Task: estimate the PET-MAD-S 1.6 (machine-learned potential) result for CaYSe2 (R-3m).
Answer: V/N 24.8 Å3/atom

Task: estimate the r2SCAN meta-GGA result for AlB2-type tantalum diboride (+3% biaxial strain in the (10-10) plane).
Answer: R(589 nm) 71.44 %, refractive index at 589 nm 1.974, 589 nm extinction coefficient 4.336, refractive index at 193 nm 2.207 and 193 nm extinction coefficient 2.010

Task: estimate the GGA-PBEsol result for orthorhombic NbO$_{8}$SbSc$_{2}$ (Cmmm).
Answer: bulk elastic modulus 193 GPa

Task: estimate the GGA-PBEsol result for Fe2Ga3 (P-3m1).
Answer: cell length a 4.087 angstrom, lattice constant c 4.879 angstrom, D$_{calc}$ 7.549 g cm⁻³ and average nearest-neighbor distance 2.395 angstrom

Q: What does MACE-MPA-0 (machine-learned potential) give for Fe2CrCSn (P4/mmm) (+1% biaxial strain in the (001) plane)?
A: The V/N is 12.1 Å3/atom.

Task: estimate the PET-OMat-S (machine-learned potential) result for orthorhombic CaGaSn$_{4}$ (Immm).
Answer: V/N 27.2 Å3/atom

Q: What does r2SCAN meta-GGA give for monoclinic Mg$_{2}$PbTe$_{4}$Zn (Pm)?
A: The median optical transition energy E$_{med}$ is 4.363 eV.

Task: estimate the r2SCAN meta-GGA result for monoclinic C$_{4}$GeSi$_{4}$Sn (Cm) (-3.6% biaxial strain in the (010) plane).
Answer: cell length a 16.75 angstrom, unit-cell parameter b 3.339 angstrom, lattice constant c 4.614 angstrom, D$_{calc}$ 4.697 g cm⁻³, average nearest-neighbor distance 1.919 angstrom and minimum first-shell coordination distance d$_{min}$ of Ge 2.239 angstrom

Task: estimate the SevenNet-l3i5 (machine-learned potential) result for tetragonal Al$_{2}$CrRh$_{4}$Ru (P4/mmm).
Answer: V/N 13.9 Å3/atom

Q: What does r2SCAN meta-GGA give for cubic CdNi$_{7}$ (Fm$\bar{3}$m) (on the lattice of Ni7Zn) (remark: doubtful)?
A: The modulus of rigidity (Hill average) is 104.4 GPa, the VRH Young's modulus is 276.9 GPa, the C11 is 343.2 GPa, the C12 is 227.0 GPa, the C44 is 154.4 GPa and the Poisson's ratio (Hill) is 0.326.

Task: estimate the SevenNet-0 (machine-learned potential) result for rhombohedral Br$_{6}$RhSr (R$\bar{3}$m).
Answer: enthalpy of formation -1.11 eV/atom

Q: What does PET-OMAD-S (machine-learned potential) give for Sr2SnAs2 (Immm)?
A: The bulk elastic modulus is 48 GPa.

Q: What does r2SCAN meta-GGA give for monoclinic La$_{4}$Pd$_{3}$Rh (Cm) (Cm order)?
A: The calculated E$_{g}$ is 0.00 eV.

Q: What does r2SCAN meta-GGA give for tetragonal InNi$_{2}$Ti$_{2}$ (P4/mbm)?
A: The R(589 nm) is 57.54 %, the refractive index at 589 nm is 3.344, the 589 nm extinction coefficient is 3.554, the refractive index at 193 nm is 1.425 and the 193 nm extinction coefficient is 2.157.

Q: What does GGA-PBEsol give for hexagonal CoGeMn (P6$_{3}$/mmc) (remark: doubtful)?
A: The magnetocrystalline anisotropy energy (MAE, easy axis positive) is -0.023 meV atom⁻¹.

Task: estimate the DFT-LDA result for monoclinic C$_{2}$H$_{9}$N$_{4}$O$_{4}$P (Cc) (at 2 GPa).
Answer: calculated direct gap E$_{g}$,dir 4.886 eV

Q: What does GGA-PBEsol give for hexagonal FeSnTi (P6$_{3}$/mmc)?
A: The calculated E$_{g}$ is 0.00 eV.

Q: What does HSE06 hybrid DFT give for tetragonal Ge$_{2}$N$_{4}$Si (I$\bar{4}$2d)?
A: The strong-absorption onset (α = 10 μm⁻¹) is 6.000 eV, the R(589 nm) is 12.84 %, the refractive index at 589 nm is 2.117, the 589 nm extinction coefficient is 0.000, the refractive index at 193 nm is 2.644 and the 193 nm extinction coefficient is 0.246.

Q: What does DFT-LDA give for Ga3Al2PSb4 (R3m)?
A: The density of states within about 0.2 eV of the Fermi energy is 0.040 states/eV per atom.

Task: estimate the GGA-PBEsol result for cubic NbRu$_{2}$Zn (Fm$\bar{3}$m) (on the lattice of WRu2Zn).
Answer: density of states within about 0.2 eV of the Fermi energy 0.845 states/eV per atom, mean carrier speed at the Fermi energy 3.629 10⁵ m/s, modulus of rigidity (Hill average) 97.05 GPa, VRH Young's modulus 260.6 GPa, C11 362.0 GPa and C12 232.4 GPa

Task: estimate the rev-vdW-DF2 result for trigonal MoSSe$_{5}$Ti$_{2}$ (P3m1).
Answer: V/N 20.5 Å3/atom

Task: estimate the r2SCAN meta-GGA result for orthorhombic Mo$_{2}$Ta (Cmmm) (on the lattice of TaNb2).
Answer: density of states within about 0.2 eV of the Fermi energy 0.522 states/eV per atom

Task: estimate the SCAN result for 1T''-niobium ditelluride (+2.25% uniaxial strain along [010]).
Answer: calculated E$_{g}$ 0.00 eV
In the lab, unstrained NbTe2 (C2/m) shows a band gap of 0 eV (a metal, no gap).

Task: estimate the HSE06 hybrid DFT result for MgTiRh4Zn2 (P4/mmm) (+1.2% shear strain between [100] and [001]).
Answer: calculated E$_{g}$ 0.00 eV